DFT-PBE predicts that monoclinic CsGeBr2Cl [Cm, no. 8] has a volume of 36.3 Å³ per atom.

DFT-PBE predicts that BaSrHf2O6 [Cmmm] has a bulk modulus of 150 GPa.